Task: estimate the DFT-r2SCAN result for sodium replacing germanium (Na_Ge) in tetragonal germania.
Answer: Bader charge of the Na atom (defect charge -3) 0.85 e

Task: estimate the HSE06 on r2SCAN geometries result for an In atom (bonded to 6 O at 2.08 to 2.42 Å) in amorphous In-Ga-Zn oxide (In:Ga:Zn = 4:2:3) (defect-free, quenched sample 6) (remark: such values missed their lab check, which had only other elements; a learned potential made the glass).
Answer: quadrupole coupling C_Q of ¹¹⁵In -144 MHz

Task: estimate the r2SCAN with HSE06 band edges result for interstitial Na in alpha-TeO2 (P41212) (with the pure elements as reservoirs) (remark: a lower state may be missing; not checked against measurements).
Answer: formation energy with Fermi level in mid gap -1.01 eV and most stable charge with Fermi level in mid gap 1 e

Q: What does r2SCAN+rVV10 give for AlEt3 adsorbed on Ru(0001), with a full layer of H in fcc hollows (coverage 0.99 per nm², intact) (remark: not checked against measurements; counts from the monomer, though the vapour can be largely dimers)?
A: The adsorption energy (negative if bound) is -0.87 eV.

Q: What does ωB97X-D3(BJ) give for gaseous AsHI (name: hydridoiodoarsenic)?
A: The Hirshfeld charge on the As atom is 0.10 e, the Hirshfeld charge on the H atom is -0.02 e, the Hirshfeld charge on the I atom is -0.08 e, the Hirshfeld spin population on the As atom is 0.84, the Hirshfeld spin population on the H atom is 0.02 and the Hirshfeld spin population on the I atom is 0.14.

Task: estimate the DFT-r2SCAN result for Al-terminated C2/m CuAl(001) under a thin melt-quenched SiO2 layer (layer of 39 atoms per nm², mean of 2 samples, cut with its top layer 0.22 Å above the next (Al) layer, termination variant 1, 146 Å² surface cell, cell with β = 125°) (remark: a learned potential made the layer; the bare face reconstructs in this cell).
Answer: mean Al-O bond length between added atoms and the substrate 1.82 Å and mean Al-Si bond length between added atoms and the substrate 2.58 Å

Q: What does ωB97M-V//r2SCAN+rVV10 give for GeCl4 on am-HfO2 with a surface OH concentration of 6.7×10¹⁴ cm⁻² (molecular adsorption, coverage 0.84 nm⁻²) (remark: not checked against measurements; one small patch, and a learned potential made the glass; at best metastable, as a reacted form is lower in r2SCAN+rVV10)?
A: The adsorption energy (negative if bound) is -1.32 eV.

Q: What does r2SCAN+rVV10//rev-vdW-DF2 give for an adlayer of iPr-dad on Al/Co-terminated CoAl(110) (1.6 nm² cell, iPr-dad: 1,4-diisopropyl-1,4-diazabutadiene) (remark: not checked against measurements; the slab's lower magnetic state isn't used)?
A: The mean adsorption energy per adsorbate (negative if bound) (0.6 per nm²) is -3.46 eV, the mean adsorption energy per adsorbate (negative if bound) (1.3 per nm²) is -3.50 eV and the mean adsorption energy per adsorbate (negative if bound) (1.9 per nm²) is -3.16 eV.

Q: What does transition-state theory on rev-vdW-DF2//r2SCAN+rVV10 give for the reaction OH* + HCOOH → O2CH* + H2O on methylated a-SiO2 (SiOCH model) with 2.8 Si-CH3 and 1.4 OH per nm² (at a gas pressure of 10 Pa, in a 1.45 nm² simulation cell) (remark: this method missed its lab check on sticking probabilities; one patch of a glass that a learned potential made; the saddle covers only part of the step; the slab may have a lower form)?
A: The Arrhenius activation energy of the reaction from the adsorbed state (250 °C) is 0.88 eV, the log10 of the rate constant of the reaction from the adsorbed state in s⁻¹ (250 °C) is 2.9, the log10 of the reverse rate constant in s⁻¹ (250 °C) is 7.0 and the log10 of the reaction probability per collision (250 °C) is -7.7.

Q: What does ωB97M-V//ωB97X-D3(BJ) give for the gas-phase reaction between Ga(CH3)3 and atomic Cl yielding Ga(CH2)(CH3)2 and HCl by abstraction?
A: The reaction enthalpy at 298 K is -16.1 kJ/mol, the Gibbs energy of reaction at 100 °C and 1 bar is -27.2 kJ/mol, the Gibbs energy of reaction at 200 °C and 1 bar is -30.8 kJ/mol, the Gibbs energy of reaction at 300 °C and 1 bar is -34.4 kJ/mol and the Gibbs energy of reaction at 400 °C and 1 bar is -38.1 kJ/mol.

Q: What does r2SCAN+rVV10 give for wurtzite AlN with Li on 4.17% of the cation sites and P on 4.17% of the cation sites (stress-free, one quasi-random Al44Li2P2N48 cell)?
A: The mean Born effective charge of N (perpendicular to c) is -2.51 e and the mean Born effective charge of N (along c) is -2.66 e.

Q: What does PBEsol + Boltzmann transport with a constant mean free path give for WC-type niobium mononitride (relaxed using the r2SCAN functional) (remark: not checked against measurements)?
A: The transverse orbital magnetoresistance Δρ/ρ (averaged over three axes, with field times mean free path at 100 T nm) is 0.82 %, the transverse orbital magnetoresistance Δρ/ρ (averaged over three axes, with field times mean free path at 1000 T nm) is 57 %, the longitudinal orbital magnetoresistance Δρ/ρ (averaged over three axes, with field times mean free path at 100 T nm) is 0.024 % and the longitudinal orbital magnetoresistance Δρ/ρ (averaged over three axes, with field times mean free path at 1000 T nm) is 1.0 %.

Task: estimate the HSE06 on r2SCAN geometries result for an O atom (bonded to 2 In and 1 Ga; to 2 In, 1 Ga and 1 Zn without the defect; 2.97 Å from the defect) at interstitial H (charge -1; as H on metal; nearest metals Zn at 1.8 Å, In at 1.9 Å, Zn at 2.7 Å, Ga at 2.7 Å and In at 2.8 Å) in underdense amorphous InGaZnO4 of density 5.24 g/cm³ (remark: such values missed their lab check; a learned potential made the glass; usually not the lowest form at this charge; includes a lasting rearrangement of the glass).
Answer: quadrupole coupling C_Q of ¹⁷O 2.69 MHz

Q: What does CCSD(T)//ωB97X-D3(BJ) give for the gas-phase ion-pair formation e⁻ + Al(tBu) → Al⁺ + tBu⁻ + e⁻ (remark: not checked against measurements)?
A: The thermochemical threshold energy at 0 K is 8.48 eV.

Task: estimate the DFT-HSE06 result for calcium- and tantalum-codoped wurtzite AlN, with 16.7% and 8.33% of cation sites occupied, respectively (fully relaxed, single Al36Ca8Ta4N48 SQS) (remark: this method missed its lab check).
Answer: calculated band gap (counting any defect levels) 2.90 eV

Q: What does optB88-vdW//rev-vdW-DF2 give for the reaction C2H6* → 2 CH3* on Hf/N-terminated HfN(100) (remark: the same calculation in rev-vdW-DF2 missed its lab check; the program warned about an electronic state)?
A: The activation barrier from the adsorbed reactant is 2.18 eV and the energy of the transition state relative to the gas-phase reactant is 1.82 eV.

Q: What does r2SCAN+rVV10 give for Sr3Ti2O7 in the Ruddlesden-Popper structure with 2 substitutional Hf on the Ti sublattice per 2-formula-unit cell (lowest arrangement found, stress-free, space group Cc, the ideal Ruddlesden-Popper cell's axes a ≤ b) (remark: not checked against measurements)?
A: The lattice constant a is 3.966 Å, the lattice constant b is 3.966 Å, the lattice constant c is 20.775 Å, the volume per formula unit is 163.38 Å³, the mean bond angle at the anions that join octahedra is 166.4 degrees and the largest deviation of a cell angle from 90° is 0.1 degrees.

Task: estimate the ωB97M-V//ωB97X-D3(BJ) result for the gas-phase dissociation InMeF2⁺ → InF2 + CH3⁺ (remark: not checked against measurements).
Answer: dissociation energy at 0 K 1.95 eV

Task: estimate the B2GP-PLYP-D3(BJ)//ωB97X-D3(BJ) result for gaseous Te(tBu)2 (name: bis(tert-butyl)tellurium) (remark: not checked against measurements).
Answer: vertical ionization energy 7.31 eV, adiabatic ionization energy 7.23 eV, adiabatic electron affinity (the anion is in loosely held pieces) 0.03 eV and anion vertical detachment energy (the anion is in loosely held pieces) 1.86 eV

Task: estimate the transition-state theory on rev-vdW-DF2//r2SCAN+rVV10 result for the reaction O-H* + MoO2Cl2 → O-MoO2Cl* + HCl at a full inhibitor layer of hexanethiol (bound by HexSH + OH* → C6H13S* + H2O; 4.5 per nm²), less one molecule per cell, on a-Al2O3 (7.2 OH/nm²) (at a gas pressure of 10 Pa, in a 1.11 nm² simulation cell) (remark: not checked against measurements; from a constrained structure, not a true saddle; one patch of a glass that a learned potential made; the slab has a lower form; with estimated vibrations).
Answer: log10 of the rate constant of the reaction from the adsorbed state in s⁻¹ (400 °C) 5.4

Task: estimate the DFT-HSE06 result for vacancy-compensated Zn-doped Pca2₁ Hf0.5Zr0.5O2, Zn on 6.25% of cation sites and vacancies on 3.12% of O sites (fully relaxed, one Hf15Zr15Zn2O62 special quasirandom structure (SQS), single-domain, x_1 along the long axis and x_3 along P, with P referenced to fluorite) (remark: not checked against measurements).
Answer: piezoelectric constant d33 -0.7 pm/V, piezoelectric constant d31 -2.9 pm/V, piezoelectric constant d32 -2.0 pm/V, piezoelectric constant d15 -1.2 pm/V, piezoelectric constant d24 8.1 pm/V and piezoelectric constant d33,f of a clamped film (along c) -2.05 pm/V

Task: estimate the HSE06 on r2SCAN geometries result for the sessile Lomer edge dislocation in indium(III) arsenide (InAs) (F-43m, cubic) (Burgers vector 1/2⟨110⟩, line along ⟨110⟩, glide plane (001), core structure: 5/7 ring, dipole array with cores 21 Å apart) (remark: this method missed its lab check; the cell has little or no gap, so it may not be converged; an electronic state is unsure; the crystal between the cell's cores is strongly sheared).
Answer: highest filled level above the bulk valence band (over both cores, with a bulk gap of 0.36 eV) 0.23 eV and lowest empty level above the bulk valence band (over both cores, with a bulk gap of 0.36 eV) 0.31 eV

Q: What does DFT-r2SCAN give for beryllium- and hafnium-codoped wurtzite AlN, with 12.5% and 12.5% of cation sites occupied, respectively (fully relaxed, single Al36Be6Hf6N48 SQS) (remark: not checked against measurements)?
A: The lattice constant a is 3.157 Å and the lattice constant c is 4.919 Å.

Q: What does HSE06 on r2SCAN geometries give for an O atom (bonded to 2 In and 2 Zn at 1.97 to 2.09 Å) in amorphous In-Zn oxide (In:Zn = 1:1) (defect-free, quenched sample 2) (remark: such values missed their lab check; a learned potential made the glass)?
A: The quadrupole coupling C_Q of ¹⁷O is -1.31 MHz.

Task: estimate the r2SCAN-D4//ωB97X-D3(BJ) result for the gas-phase DEA channel SiF(NH2)2 + e⁻ → SiF(NH2) + NH2⁻ (remark: not checked against measurements).
Answer: thermochemical threshold energy at 0 K 2.09 eV

Q: What does ωB97M-V/C-PCM//B3LYP-D4 give for the wet-etch step in which aqueous F⁻ breaks the Ge-H bond of the germanium model cluster Ge(GeH3)(OH)2-H (associative pathway, 3 additional explicit waters, etchant concentration 1 mol/L) (remark: this method missed its lab check; the change with temperature is unreliable; ωB97M-V's barriers for Ge and SiGe are far above those from measured etch rates)?
A: The log10 of the Eyring rate per bond in s⁻¹ (80 °C, 1 mol/L of etchant) is -9.4.

Task: estimate the binary-encounter-Bethe (BEB) theory on Hartree-Fock orbitals with an ωB97M-V threshold result for gaseous SiMe3(OEt) (name: ethoxytrimethylsilane) (remark: not checked against measurements).
Answer: total electron-impact ionization cross section at 70 eV 18.3 Å², total electron-impact ionization cross section at 100 eV 18.0 Å², total electron-impact ionization cross section at 200 eV 14.3 Å², total electron-impact ionization cross section at 500 eV 8.39 Å² and total electron-impact ionization cross section at 1000 eV 5.08 Å²

Task: estimate the r2SCAN+rVV10//rev-vdW-DF2 result for HiPr-amd adsorbed on Si-terminated NiSi2(111) (HiPr-amd: N,N'-diisopropylacetamidine) (remark: the same calculation in rev-vdW-DF2 missed its lab check).
Answer: adsorption energy (negative if bound) -1.59 eV and formation energy (against CH4(g), NH3(g) and H2(g)) 6.01 eV

Q: What does HSE06-D3//r2SCAN+rVV10 give for atomic Cl adsorbed on a free monolayer of MoS2, with one top S in 16 missing (coverage 0.72 per nm²) (remark: not checked against measurements)?
A: The adsorption energy (negative if bound) is -3.56 eV and the adsorption energy (against half a free Cl2 molecule) is -2.25 eV.

Q: What does PBEsol ΔSCF on HSE06 geometries give for the mean line of the regular Ga atoms inside the β-Ga2O3 in a stack of SiO2 (amorphous) on Ga2O3(-201) (β phase) (remark: one small model of the interface)?
A: The difference of the Ga 2p binding energy from that of gaseous GaCl3 (the solid's counted from the valence band maximum of β-Ga2O3, and the gas's from the vacuum level) is -10.39 eV.

Task: estimate the DFT-HSE06 result for a silicon self-interstitial (Si_i) in beta-silicon nitride (charge -1, spin 1/2, about Cs symmetry, nucleus: Si with 4 N at 1.83 to 1.84 Å and 1 Si at 2.28 Å, 2.28 Å from the atom with the most spin).
Answer: net spin on the atom (in its Voronoi cell) -0.002 electrons, net s spin on the atom (in its PAW sphere) -0.002 electrons and net p spin on the atom (in its PAW sphere) -0.005 electrons

Task: estimate the DFT-r2SCAN result for a free-standing 0.8 nm thick (100) film of CuAl2 (I4/mcm) (8 atomic layers, both faces Al-terminated and cut 1.09 Å above the next Al layer, 300 K, current along [010]) (remark: not checked against measurements).
Answer: ballistic conductance per width (Fermi level shifted by -0.2 eV) 8.04 G₀/nm, ballistic conductance per width (Fermi level shifted by -0.1 eV) 7.75 G₀/nm, ballistic conductance per width (Fermi level shifted by +0.1 eV) 7.64 G₀/nm and ballistic conductance per width (Fermi level shifted by +0.2 eV) 8.32 G₀/nm